r2SCAN with semicore states gives an In atom (bonded to 5 O at 2.01 to 2.21 Å) in In-Ga-Zn oxide (amorphous, 3:1:1 metal atomic ratio) (pristine structure from quench run 6) (remark: such values missed their lab check, which had only other elements; a learned potential made the glass; the sign means little, as η is near 1) a QCC C_Q for In-115 of 271 MHz. r2SCAN meta-GGA predicts that the N primary knock-on atom (PKA) in GaN (gallium(III) nitride) (P63mc) (wurtzite phase, primary knock-on atom with 4 Ga nearest neighbors, 192-atom simulation cell, T = 0 K, initial velocity along [0.19 0.81 -1 0.17], 14° from the vector to a nearest neighbor, aimed 0.5 Å wide of the Ga atom 1.9 Å ahead, one 20.6 eV recoil event) (remark: not checked against measurements) has a maximum potential energy along the trajectory relative to the perfect crystal of 17.38 eV. r2SCAN molecular dynamics predicts that the recoil ejection of W from the surface of clean W(110) surface after addition of 3.5 O/nm² (W given 12.17 eV along the outward surface normal, 10 W-W and 1 W-O bonds to the rest of the surface, Δz = 1.15 Å below the highest atom, 0.85 nm² cell, 0 K, single run) has a tungsten height increase Δh at 155.31 fs of 3.52 Å, a tungsten height increase Δh at 209.31 fs of 4.02 Å and a tungsten height increase Δh at 275.31 fs of 4.52 Å. r2SCAN meta-GGA predicts that the 36 Ga atoms in In-Ga-Zn oxide (amorphous, 2:3:1 metal atomic ratio) (pristine structure from quench run 3) (remark: not checked against measurements; a learned potential made the glass) has an initial-state Ga 1s core-level shift (CLS) from the mean binding energy of all Ga sites, averaged over the 22 with 4 O nearest neighbours of 0.05 eV and an initial-state Ga 1s core-level shift (CLS) from the mean binding energy of all Ga sites, averaged over the 14 with 5 O nearest neighbours of -0.08 eV. r2SCAN meta-GGA predicts that carbon incorporated on the oxygen sublattice in B1 magnesia (total magnetic moment 1 μB for q = +5 and 0 μB for q = +4) (remark: it has rearranged away from the named sites; one charge is never the lowest (negative U); an unsure charge correction; one charge would lose its carrier to a band; such values missed their lab check) has an effective phonon energy ħΩ in charge state +5, along the +5/+4 configuration coordinate of 74 meV, a Franck–Condon relaxation energy in charge state +4 after a vertical transition from charge state +5 of 1.70 eV, a S (q = +4, from the q = +5 geometry) of 21, an effective phonon energy ħΩ in charge state +4, along the +5/+4 configuration coordinate of 79 meV and a spectral width of the emission at T = 0 K (e⁻ capture, initial q = +5) of 0.86 eV. transition-state theory on RPBE//r2SCAN+rVV10 predicts that the reaction PH2* + H* → PH* + H2(g) (elimination from an adsorbed fragment; the group's H leaves with the other site's H) at a threefold atom at the trench's edge and the dimer atom that it bears (Ga-PH2 and As-H) on otherwise clean GaAs(001)-β2(2×4) (2.55 nm² cell) (remark: not checked against measurements) has a log k (base 10, s⁻¹), 400 °C of -1.6, a log k (base 10, s⁻¹), 550 °C of 1.0 and a log k (base 10, s⁻¹), 700 °C of 2.8. r2SCAN+rVV10//rev-vdW-DF2 gives B* on Mo(110) with 24.0 pre-adsorbed B* per nm² (lateral cell area: 1.75 nm²) (remark: the same calculation in rev-vdW-DF2 missed its lab check on clean surfaces; the search may have missed a lower arrangement of the layer; the clean surface's cell may differ in width) a ΔE_ads relative to the clean surface (positive = weaker adsorption) of -1.09 eV. rev-vdW-DF2//r2SCAN+rVV10 gives the reaction O-H* + WF6 → O-WF5* + HF (first ligand exchange) on hydroxylated monoclinic HfO2(-111), with 2.3 terminal OH, 2.3 bridging OH and 2.3 H2O per nm² (1.31 nm² cell) (remark: r2SCAN+rVV10 missed its lab check on barriers; a higher saddle may lie on the way) a ΔE‡ relative to the adsorbed reactants of 1.00 eV and a TS energy relative to isolated reactants of -1.05 eV. r2SCAN+rVV10 predicts that the band of the C-C stretch of CH bonded to two C (mixed with the bend of CH bonded to two C; the 3rd highest in wavenumber of 4 such; one mode per cell) at the reacting site after the step RuCp2 → Ru(C5H5)* + C5H5* on adsorbate-free Al(111) (A_cell = 1.1 nm²) (remark: not checked against measurements; the product may have lower forms) has a per-cell infrared absorption intensity for light polarized normal to the surface of 0.4 km/mol. DD-PBE0 on HSE06 geometries predicts that a pair made of magnesium incorporated on the aluminum sublattice and gallium incorporated on the aluminum sublattice in α-aluminum oxide (charge +2, spin 3/2, about C1 symmetry, nucleus: Ga with 6 O at 1.87 to 2.08 Å, part of the defect, 4.92 Å from the atom with the most spin) (remark: the sign means little, as η is near 1) has an e²qQ/h for ⁶⁹Ga of 13.3 MHz. r2SCAN+rVV10 predicts that the band of the skeletal bend at C bonded to three C and Ru (mixed with the skeletal bend at CH2 bonded to two C; the highest in wavenumber of 4 such; one mode per cell) at the reacting site after the step Ru(EtCp)2 → C14H17Ru* + H* (Ru(EtCp)2 dissociates at a C-H bond of an ethyl's CH3) on iridium(111) carrying a quarter monolayer of oxygen in fcc hollows, (2×2) (A_cell = 1.0 nm²) (remark: such values missed their lab check in r2SCAN+rVV10; the product may have lower forms) has a harmonic normal-mode frequency of 734 cm-1 and a harmonic frequency of the deuterated isotopologue (D replacing H) of 648 cm-1. transition-state theory with Eckart tunneling on PBE0-D3(BJ)//ωB97X-D3(BJ) predicts that the addition WOF4(g) + H2S(g) → W(OH)(SH)F4(g) (remark: not checked against measurements; may be far slower at low pressure) has a log₁₀ of the rate coefficient in cm³ molecule⁻¹ s⁻¹ at 100 °C in the high-pressure limit of -26.1, a log₁₀ of the rate coefficient in cm³ molecule⁻¹ s⁻¹ at 200 °C in the high-pressure limit of -23.5, a log₁₀ of the rate coefficient in cm³ molecule⁻¹ s⁻¹ at 300 °C in the high-pressure limit of -21.7 and a log₁₀ of the rate coefficient in cm³ molecule⁻¹ s⁻¹ at 400 °C in the high-pressure limit of -20.4. rev-vdW-DF2 predicts that the band of the As-H stretch of AsH2 bonded to Si (the higher in wavenumber of 2 such; one mode per cell) at the reacting site after the step AsH3(g) → AsH2* + H* (at the two atoms of one dimer (bare Si and bare C)) on bare Si(001) slab with the (2×1) reconstruction (A_cell = 2.4 nm²) (remark: not checked against measurements; the product may have lower forms) has a per-cell infrared absorption intensity for light polarized normal to the surface of 0.8 km/mol. r2SCAN meta-GGA predicts that a Zn atom (bonded to 3 O; to 4 O without the defect; 1.54 Å from the defect) at an O vacancy (charge 0; the missing O was bonded to 2 Ga and 2 Zn; nearest metals Ga at 1.5 Å, Zn at 1.5 Å, Ga at 1.9 Å, Zn at 2.9 Å and Ga at 3.5 Å) in amorphous GaZnO_x (Ga/Zn = 1/2) (remark: not checked against measurements; a learned potential made the glass; with the core hole its sign may differ) has a Zn 1s BE shift (initial state only) vs. mean Zn BE of the defect-free film of 0.89 eV and a defect-induced initial-state shift in the Zn 1s binding energy of the same atom of 0.22 eV. r2SCAN meta-GGA gives a Zn atom (neighbours O at 1.89, 1.93 and 1.98 Å; H at 1.74 Å; nearest metal Ga at 2.93 Å; 1.74 Å from the defect) at an O vacancy holding one H (charge 0; as H on metal; the missing O was bonded to 2 Ga and 1 Zn; nearest metals Ga at 1.8 Å, Zn at 2.0 Å, Ga at 2.2 Å, Ga at 2.6 Å and Ga at 2.8 Å) in amorphous GaZnO_x (Ga/Zn = 5/1) (remark: a learned potential made the glass; it may ionize in a larger cell; this form is never the stable one in HSE06) a s-like net spin within the atom's PAW radius of 0.011 electrons, a p-orbital spin population in the atom's PAW sphere of 0.017 electrons and a n_d↑ − n_d↓ in the atom's PAW sphere of 0.007 electrons. PBE0-D3(BJ)//ωB97X-D3(BJ) gives the product complex of the gas-phase ligand exchange Hf(CH3O)4 + GeH4 → HfH(CH3O)3 + GeH3OCH3 (singlet) (remark: not checked against measurements) a H_rel (298 K, separated reactants as zero) of 83.4 kJ mol⁻¹. r2SCAN+rVV10 with HSE06 band edges gives tin incorporated on the bismuth sublattice in rhombohedral bismuth(III) selenide (R-3m) (remark: this method missed its lab check on levels) a zero-phonon line for hole capture in charge state -1 of 0.46 eV, a lattice relaxation energy for hole capture by the -1 charge state of 0.22 eV and a classical barrier height E_b for nonradiative h⁺ capture at q = -1 of 0.06 eV. r2SCAN+rVV10 predicts that rock-salt MgO with 4 B for Mg and 2 Mg vacancies in 16 formula units (lowest arrangement found, stress-free, space group Cm, pseudocubic axes a ≤ b ≤ c) (remark: not checked against measurements; the rock-salt cell is partly reconstructed) has a lattice parameter along the a axis of 4.189 Å, a unit-cell edge length b of 4.189 Å, a cell length c of 4.274 Å, a formula unit volume V_fu of 18.75 Å3 and a largest deviation of α, β or γ from 90° of 0.5 deg. HSE06 hybrid DFT gives a pair made of tantalum incorporated on the hafnium sublattice and lanthanum incorporated on the hafnium sublattice in ordered Hf0.5Zr0.5O2 (Pc) (polar orthorhombic phase, Hf and Zr in alternate (001) planes, charge +1, spin 1/2, about C1 symmetry, nucleus: Zr with 7 O at 2.01 to 2.33 Å, 2.1 Å from the atom with the most spin) (remark: a lower, rearranged state exists; the isotropic part lacks core polarization) a b(⁹¹Zr) (axial hf coupling, A∥ = a + 2b) of 0.91 MHz. HSE06 on r2SCAN geometries gives an O atom (bonded to 1 Ga and 2 Zn; 3.31 Å from the defect) at an O vacancy holding one H (charge +1; as H on metal; the missing O was bonded to 2 In, 1 Ga and 1 Zn; nearest metals In at 2.0 Å, In at 2.1 Å, Ga at 2.7 Å, Zn at 2.9 Å and Zn at 3.0 Å) in amorphous In-Ga-Zn oxide (In:Ga:Zn = 3:2:1) (remark: such values missed their lab check; a learned potential made the glass) a ¹⁷O QCC (C_Q) of 5.30 MHz. rev-vdW-DF2//r2SCAN+rVV10 gives the reaction O-B(NMe2)2* + H2O → O-B(NMe2)(OH)* + HNMe2 (co-reactant's ligand exchange; following O-H* + B(NMe2)3 → O-B(NMe2)2* + HNMe2; the grafted B is bonded to one O of the surface) on α-cristobalite SiO2(101) with 4.9 single silanols per nm² (1.63 nm² cell) (remark: not checked against measurements) an adsorption energy E_ads of the reactant (negative = exothermic) of -0.74 eV, an overall reaction energy ΔE (isolated reactants → isolated products) of -0.23 eV, an energy of the separated products relative to the separated reactants for the best site identified of -0.53 eV, a ΔE (separated reactants → adsorbed products, before desorption) of -0.85 eV and an E_des of the gas-phase product of 0.63 eV. HSE06 on r2SCAN geometries gives an O atom (bonded to 2 Ga and 1 Zn; 2.56 Å from the defect) at an O vacancy holding one H (charge -1; as H on metal; the missing O was bonded to 2 In, 1 Ga and 1 Zn; nearest metals In at 1.7 Å, Ga at 2.0 Å, In at 2.4 Å, Zn at 2.7 Å and Zn at 3.4 Å) in low-density a-InGaZnO4 model with ρ = 4.75 g·cm⁻³ (remark: such values missed their lab check; a learned potential made the glass; it may ionize in a larger cell; metals trap two of the electrons, and in HSE06 such forms are almost never as stable as charge +1) a ¹⁷O QCC (C_Q) of 4.21 MHz. DLPNO-CCSD(T)/CBS//B3LYP-D4 plus ωB97M-V/SMD solvation gives the aqueous cleavage of the Si-O bond of SiF3-OSi(OH)3 (a cluster model of SiO2) by F⁻ (no further explicit waters, etchant at 1 mol/L, associative path) (remark: this method missed its lab check; the change with temperature is unreliable; rough, as its top isn't a saddle; with so few waters the barrier may be far off) a decadic logarithm of the Eyring–Polanyi rate per bond in s⁻¹ at 80 °C with etchant at 1 mol dm⁻³ of -7.2. ωB97M-V/SMD//B3LYP-D4 gives the aqueous cleavage of the Si-O bond of Si(CH3)2-O in the ring Si(CH3)2O(SiH2O) (a cluster model of a low-k organosilicate) by OH⁻ (3 further explicit waters, etchant at 1 mol/L, direct path with no adduct) (remark: this method missed its lab check; the change with temperature is unreliable) a Gibbs energy of activation at 80 °C taken as the largest increase from the reactants or any preceding minimum of 46.8 kJ mol⁻¹ and a decadic logarithm of the Eyring–Polanyi rate per bond in s⁻¹ at 80 °C with etchant at 1 mol dm⁻³ of 5.9.